{"compound": "Mg15Bi", "space_group": "P-6m2", "system": "Mn substituting for Mg (site 2 of 5), 1 in 30", "method": "r²SCAN", "DOS within ~0.4 eV of E_F [states/eV per atom]": 0.414, "spin polarisation near the Fermi level [%]": -5.70, "total magnetization of the cell [μB]": 3.862, "maximum local spin moment [μB]": 4.122}
{"compound": "Fe4 Ga1 Ge1 Ir2", "space_group": "P-4m2, no. 115", "system": "Pb at the Ga position, 1 in 4", "method": "r²SCAN", "DOS within ~0.4 eV of E_F [states/eV per atom]": 0.543, "spin polarisation near the Fermi level [%]": -27.27, "maximum local spin moment [μB]": 3.037}
{"compound": "InAl4N5", "space_group": "I-4", "system": "(100) surface, 3.5 Å film", "method": "HISS", "electron affinity χ [eV]": 4.80}
{"compound": "PdCoO2 delafossite", "method": "optB88-vdW", "DOS within ~0.4 eV of E_F [states/eV per atom]": 0.342}
{"compound": "Co4 Mn1 Pd1", "space_group": "P2/m, no. 10", "system": "(110) face, 6.6 Å film", "method": "r²SCAN", "DOS within ~0.2 eV of E_F [states/eV per atom]": 0.678, "spin polarisation near the Fermi level [%]": -57.08, "maximum local spin moment [μB]": 4.132}
{"compound": "Au1 Cu1 Pd1 Sn4", "space_group": "P2/m, no. 10", "method": "PBEsol", "DOS within ~0.4 eV of E_F [states/eV per atom]": 0.380, "excess enthalpy over a mechanical mixture of R-3m Pd2CuSn4 and R-3m Au2CuSn4 [meV atom⁻¹]": -2.086}
{"compound": "ordered Sn0.25Ge0.75Se2", "space_group": "C2, no. 5", "method": "HSE06", "calculated maximum bandgap in the neighbourhood of the Fermi energy [eV]": 2.544, "calculated HOMO-LUMO gap [eV]": 2.544}
{"compound": "Co1 Fe4 Ni2 Pd1", "space_group": "Pm, no. 6", "system": "neutral Fe antisite on the Co site (site 2 of 2), 48-atom cell, from the pure elements", "method": "SevenNet-l3i5 (machine-learned potential)", "formation enthalpy [eV]": 0.30}
{"compound": "Pt3 S2 Se4", "system": "sheet", "method": "SCAN", "ionization energy [eV]": 6.00}
{"compound": "Br6 Ge1 Rb1 Sb1", "space_group": "P312, no. 149", "system": "(11-20) face, 3.6 Å film", "method": "HSE06", "calculated bandgap energy [eV]": 2.96}
{"compound": "ordered Ta0.2Nb0.8", "space_group": "I4/m, no. 87", "system": "(001) face, 9.8 Å film", "method": "r²SCAN+D3(BJ)-ATM", "DOS within ~0.2 eV of E_F [states/eV per atom]": 0.876}
{"compound": "zinc-blende GaN", "space_group": "F-43m, no. 216", "method": "HSE06", "unit cell dimension a [Å]": 4.498, "volumetric mass density [g cm⁻³]": 6.110, "average nearest-neighbor distance [Å]": 1.948, "average distance between Ga and its 4 nearest neighbours [Å]": 1.948, "expt.": "a = 4.52 Å (β), density = 6.095 g/cm³ (zincblende)"}
{"compound": "Rh1 Sn4", "space_group": "C2/m, no. 12", "system": "neutral Rh monovacancy, 30-atom cell, Rh-rich", "method": "PET-OMat-S (machine-learned potential)", "formation enthalpy [eV]": 1.64}
{"compound": "moncheite (PtTe2)", "system": "Sb at the Pt position, 1 in 9", "method": "r²SCAN", "remark": "doubtful", "substitution energy [eV]": 1.56}
{"compound": "Ba6 Cu1 Ni1", "space_group": "P-31c, no. 163", "method": "r²SCAN+rVV10", "mean atomic volume [Å3/atom]": 48.6}
{"compound": "HfAu2In", "space_group": "Fm-3m", "system": "Cd substituting for In, 1 in 8", "method": "HSE06", "DOS within ~0.4 eV of E_F [states/eV per atom]": 0.225}
{"compound": "Cu1 Pd2 Sc1", "space_group": "I4/mmm, no. 139", "method": "LDA", "DOS within ~0.2 eV of E_F [states/eV per atom]": 0.316, "average Fermi velocity [10⁵ m/s]": 6.448}
{"compound": "Pt2Ni2GeSi", "space_group": "P4mm", "system": "Pd substituting for Ni, 1 in 8", "method": "OFR2", "remark": "doubtful: it includes the strain energy of another functional's geometry", "substitution energy [eV]": 0.24}
{"compound": "Be2 Se3 Zn1", "space_group": "Cc, no. 9", "system": "(010) face, 16.9 Å film", "method": "r²SCAN", "electron affinity χ [eV]": 3.14}
{"compound": "BaSrPt", "space_group": "F-43m", "method": "PBEsol", "softest optical mode frequency at q = 0 (negative if unstable) [cm⁻¹]": 80.56}
{"compound": "HfBiTe", "space_group": "R-3m", "system": "sheet, 4 layers", "method": "optB88-vdW", "DOS within ~0.2 eV of E_F [states/eV per atom]": 0.479}
{"compound": "Ac2 O3", "space_group": "P-3m1, no. 164", "system": "N at the O position (6-fold site), 1 in 27", "method": "HSE06", "calculated maximum bandgap in the neighbourhood of the Fermi energy [eV]": 2.271, "calculated HOMO-LUMO gap [eV]": 2.271, "total magnetization of the cell [μB]": 1}
{"compound": "As2 Mg2 Y1", "system": "(11-20) film, about 11 Å thick (on the ordered crystal's own axes), with Cd for the outermost Mg", "method": "BLYP", "work function φ [eV]": 3.57}
{"compound": "Ba1 Ge1 Ni1", "space_group": "Cmce, no. 64", "system": "(001) face, 3.9 Å film", "method": "MACE-MPA-0 (machine-learned potential)", "surface energy per unit area [J/m²]": 0.84}
{"compound": "Ba3 Ni1 O4", "space_group": "R-3c, no. 167", "method": "PBEsol+SOC", "maximum local spin moment [μB]": 1.249, "maximum absolute m_orb over all atomic sites [μB]": 0.042}
{"compound": "Fe1 Mn4 Ni5", "space_group": "C2/m, no. 12", "system": "neutral Ni monovacancy (site 3 of 3), 30-atom cell, from the pure elements", "method": "SevenNet-0 (machine-learned potential)", "formation enthalpy [eV]": 0.98}
{"compound": "F8 Mg1 Ni3", "space_group": "R-3m, no. 166", "system": "sheet, 2 layers", "method": "r²SCAN+rVV10", "ionization energy [eV]": 7.92}
{"compound": "Cu3 O12 W4 Y1", "space_group": "Im-3, no. 204", "method": "r²SCAN", "DOS within ~0.4 eV of E_F [states/eV per atom]": 0.442}
{"compound": "As1 Ca1 P1 Sr1 Zn1", "space_group": "Cmc21, no. 36", "system": "neutral Zn antisite on the P site, 30-atom cell", "method": "BEEF-vdW", "remark": "doubtful: the result may have an error that comes from the set-up or the analysis", "maximum local spin moment [μB]": 0.115}
{"compound": "La2 O6 Sc1 Y1", "space_group": "R3, no. 146", "method": "HSE06+BSE", "remark": "doubtful", "binding energy of the first direct exciton [eV]": 0.636, "excitation energy of the lowest-lying bright excitonic state [eV]": 5.186, "index of refraction n at a wavelength of 589 nm accounting for electron-hole attraction": 2.125}
{"compound": "HfPt3Pd4", "space_group": "Immm", "method": "r²SCAN+D3(BJ)", "mean atomic volume [Å3/atom]": 15.3}
{"compound": "Ca2 Cd1 O3", "space_group": "P-3m1, no. 164", "system": "(10-10) face, 5.9 Å film", "method": "PBEsol", "ionization energy [eV]": 4.75}